Crystal	Theory	Remark	Result
melt-quenched amorphous Co66Fe20B14	r2SCAN	a learned potential made the glass	density 8.244 g/cm³; mean coordination 12.3; mean bond length 2.453 Å; formation energy 0.0404 eV/atom
glassy SiO2-P2O5 (molar ratio 88.9:11.1)	r2SCAN+rVV10	a learned potential made the glass	density 2.299 g/cm³; Young's modulus 60.2 GPa; mean coordination of the cations 4.03; mean bond length 1.606 Å; formation energy -2.80 eV/atom
amorphous Zr66Ge25Pb9 oxide	r2SCAN+rVV10	a learned potential made the glass	density 5.481 g/cm³; Young's modulus 105 GPa; mean coordination of the cations 5.95; mean bond length 2.113 Å; formation energy -3.02 eV/atom
glassy Se83Ge17	r2SCAN+rVV10	a learned potential made the glass	density 4.158 g/cm³; Young's modulus 11.9 GPa; mean coordination 2.34; mean bond length 2.371 Å; formation energy -0.0684 eV/atom
glassy La2O3-TiO2-TeO2 (molar ratio 40.8:11.3:47.9)	r2SCAN+rVV10	a learned potential made the glass	density 5.805 g/cm³; Young's modulus 60.1 GPa; mean coordination of the cations 5.83; mean bond length 2.332 Å; formation energy -2.80 eV/atom
glassy HfO2-MgO-SiO2 (molar ratio 63:22:15)	r2SCAN+rVV10	a learned potential made the glass	density 7.396 g/cm³; Young's modulus 127 GPa; mean coordination of the cations 5.67; mean bond length 2.039 Å; formation energy -3.47 eV/atom
glassy Hf0.77Mg0.23O1.64N0.09	r2SCAN+rVV10	a learned potential made the glass	density 8.503 g/cm³; Young's modulus 146 GPa; mean coordination of the cations 6.00; mean bond length 2.095 Å; formation energy -3.47 eV/atom
glassy Al2O3-SiO2-Y2O3-La2O3 (molar ratio 42.5:33.3:12.5:11.7)	r2SCAN+rVV10	a learned potential made the glass	density 3.899 g/cm³; Young's modulus 106 GPa; mean coordination of the cations 5.01; mean bond length 2.014 Å; formation energy -3.37 eV/atom